SevenNet-0 (machine-learned potential) run on AlB2-type LuB2 (P6/mmm) finished: stiffness matrix element C44 = 100.2 GPa, Poisson's ratio (Voigt–Reuss–Hill average) = 0.230, polycrystalline longitudinal sound velocity = 5.621 km s⁻¹, aggregate shear-wave velocity V_S = 3.330 km s⁻¹, Θ_D (elastic) = 489.4 K
GAM run on Ba2OTe (P4/nmm) finished: hole eff. mass (directional harmonic avg.) = 0.750 m0
GGA-PBEsol run on LaYN2 (P4/mmm), 3:3 superlattice finished: density of states N(E) averaged over approximately E_F ± 0.4 eV = 0.150 states/eV per atom
TPSS run on LaLuO3 (P2/m), 1:1 superlattice finished: hole eff. mass (directional harmonic avg.) = 1.755 m0